{"compound": "Sr5InAl2", "space_group": "I4/mcm, #140", "method": "r²SCAN", "theoretical band gap [eV]": 0.00}
{"compound": "Li2MgBr4", "space_group": "Cmmm, #65", "method": "r²SCAN", "bulk over shear modulus": 1.57, "longitudinal sound speed [km/s]": 3.40, "transverse sound speed [km/s]": 2.00, "mean sound speed [km/s]": 2.21, "Debye temperature [K]": 229, "minimum lattice thermal conductivity [W/(m K)]": 0.50}
{"compound": "Ba2Ga4SnGe3", "space_group": "P-4m2, #115", "method": "r²SCAN", "wavelength (dip in reflectance) [nm]": 610, "reflectance (dip in reflectance) [%]": 54}
{"compound": "C20H6F10N2", "space_group": "P-1", "method": "r2SCAN+rVV10", "electron effective mass [m_e]": 1.30}
{"compound": "CaCo6P4", "space_group": "P-6m2", "method": "r²SCAN", "states at the Fermi level [per eV per atom]": 0.39}
{"compound": "BaMg2H6", "space_group": "P4/mmm", "method": "r²SCAN", "hole mass (in the ab plane) [m_e]": 0.51, "hole mass (along c) [m_e]": 5.4}
{"compound": "Al2BiAs", "space_group": "I-42d, #122", "method": "r2SCAN+rVV10 shifted to the HSE06 gap", "theoretical onset above band gap [eV]": 0.16, "onset of direct absorption at 10 per μm [eV]": 2.48, "direct absorption at 589 nm [per μm]": 3.7, "efficiency of an ideal solar cell 0.5 μm thick by direct absorption [%]": 27.4}
{"compound": "Pt2AgB", "space_group": "Cmcm, #63", "method": "r²SCAN", "mean Bader charge (Pt) [e]": -0.34, "mean Bader charge (Ag) [e]": 0.20, "mean Bader charge (B) [e]": 0.48}
{"compound": "Y3RuPt2In2Sn", "space_group": "Amm2", "method": "r²SCAN", "log moment slope with log volume": 2.05, "hydrostatic bulk modulus [GPa]": 109}
{"compound": "Mn2Cm3Sb3O14", "space_group": "R-3m, #166", "method": "r2SCAN+U", "electrons per atom (filled shells, Sb 5s)": 0.7, "band centre from the valence band top (filled shells, Sb 5s) [eV]": -9.56, "electrons per atom (filled shells, Sb 5p)": 1.1, "band centre from the valence band top (filled shells, Sb 5p) [eV]": -6.29, "electrons per atom (filled shells, O 2p)": 5.0, "band centre from the valence band top (filled shells, O 2p) [eV]": -3.95}
{"compound": "HoVB4", "space_group": "Pbam, #55", "method": "r²SCAN", "mean Bader charge (Ho) [e]": 1.65, "mean Bader charge (V) [e]": 1.14, "mean Bader charge (B) [e]": -0.70}
{"compound": "Sc14HfTi", "space_group": "Amm2, #38", "method": "r²SCAN", "plasma frequency [eV]": 1.87, "rms Fermi velocity [×10⁵ m/s]": 1.92, "resistivity times mean free path [×10⁻¹⁶ Ω m²]": 29.9, "lowest plasma frequency [eV]": 1.85, "highest plasma frequency [eV]": 1.92, "resistivity times mean free path along best axis [×10⁻¹⁶ Ω m²]": 28.0}
{"compound": "Ho5NiPb3", "space_group": "P63/mcm, #193", "method": "r²SCAN", "interband ε2 (0.5 eV)": 53, "interband ε2 (0.75 eV)": 38, "interband ε2 (1 eV)": 24, "interband ε2 (1.25 eV)": 19, "interband ε2 (1.5 eV)": 19, "interband ε2 (2 eV)": 16}
{"compound": "RbTl2TaCl8", "space_group": "P2/m", "method": "r2SCAN + SOC", "valence spin splitting [meV]": 0.00, "valence spin splitting coefficient α [eV Å]": 0.00, "conduction spin splitting [meV]": 0.00, "conduction spin splitting coefficient α [eV Å]": 0.00}
{"compound": "Eu2Mo2O7", "space_group": "R-3m", "method": "r2SCAN+U", "mean Bader basin volume (Eu) [Å³]": 15.3, "mean Bader basin volume (Mo) [Å³]": 10.5, "mean Bader basin volume (O) [Å³]": 12.9}
{"compound": "Rb2NaTl3I6", "space_group": "C2/m", "method": "r2SCAN+rVV10", "quadrupole coupling size (Na) [MHz]": 0.578, "highest NQR line (Na) [MHz]": 0.300}
{"compound": "SiBCNH3Cl5", "space_group": "P21/m, #11", "method": "r2SCAN+rVV10 shifted to the HSE06 gap", "refractive index at long wavelengths": 1.67, "electronic permittivity": 2.78, "refractive index at 589 nm": 1.69, "birefringence at long wavelengths": 0.070, "birefringence at 589 nm": 0.074, "Abbe number": 51}
{"compound": "Rh2Pt2Cu", "space_group": "C2/m, #12", "method": "r²SCAN", "colour CIELAB (L*)": 90, "colour CIELAB (a*)": 0.00, "colour CIELAB (b*)": 3, "colour CIELAB (C*)": 3}
{"compound": "BaCu2Sn2", "space_group": "C2/m, #12", "method": "r²SCAN", "nearest neighbours (Cu–Cu) [Å]": 2.58, "nearest neighbours (Cu–Sn) [Å]": 2.61, "nearest neighbours (Ba–Cu) [Å]": 3.34}
{"compound": "Mn3In2I8", "space_group": "C2/m, #12", "method": "r2SCAN+U+rVV10", "largest spin moment within a sphere [μB]": 4.62}
{"compound": "NbVRh", "space_group": "Imma, #74", "method": "r²SCAN", "reflectance (450 nm) [%]": 60, "reflectance (550 nm) [%]": 62, "reflectance (633 nm) [%]": 62, "reflectance (650 nm) [%]": 62}
{"compound": "NiRh2Ir9", "space_group": "P4/mmm, #123", "method": "r²SCAN", "magnetic moment [μB/atom]": 0.17}
{"compound": "RbK2UCl6", "space_group": "R3, #146", "method": "r2SCAN+U", "distance to the next valence band of its spin [eV]": 0.00}
{"compound": "Y3Sc7Ir4", "space_group": "C2/m, #12", "method": "r²SCAN", "states at the Fermi level [per eV per atom]": 1.14}
{"compound": "Rb5Pu3O12", "space_group": "P-62m, #189", "method": "r2SCAN+U", "electrons per atom (filled shells, O 2p)": 4.6, "band centre from the Fermi level (filled shells, O 2p) [eV]": -3.22}
{"compound": "SrCaCoO4", "space_group": "P-1, #2", "method": "r2SCAN+U", "volume [Å³/atom]": 14.7}
{"compound": "TlBe2F5", "space_group": "C2/c, #15", "method": "r2SCAN + SOC", "valence spin splitting [meV]": 0.00, "valence spin splitting coefficient α [eV Å]": 0.00, "conduction spin splitting [meV]": 0.00, "conduction spin splitting coefficient α [eV Å]": 0.00}
{"compound": "Ba2ZrSe4", "space_group": "P21/m, #11", "method": "r2SCAN+rVV10", "field gradient Vzz (Zr) [×10²¹ V/m²]": 4.27, "field gradient's asymmetry (Zr)": 0.20, "quadrupole coupling size (Zr) [MHz]": 18.2, "highest NQR line (Zr) [MHz]": 5.40}
{"compound": "FeMoSbO6", "space_group": "P42nm", "method": "r2SCAN+U", "electrons per atom (filled shells, Sb 5p)": 1.0, "band centre from the valence band top (filled shells, Sb 5p) [eV]": -6.66, "electrons per atom (filled shells, O 2p)": 5.0, "band centre from the valence band top (filled shells, O 2p) [eV]": -4.45}
{"compound": "Cu9(PO4)8", "space_group": "P-1, #2", "method": "r²SCAN", "log moment slope with log volume": -0.15, "hydrostatic bulk modulus [GPa]": 49.4}
{"compound": "Cs2SrCu2H6", "space_group": "R-3m, #166", "method": "r²SCAN", "hole mass (in the ab plane) [m_e]": 5.1, "hole mass (along c) [m_e]": 14}
{"compound": "Co2PdPtSi2", "space_group": "P4mm, #99", "method": "r²SCAN", "mean spins with what they induce (Co) [μB]": 0.27}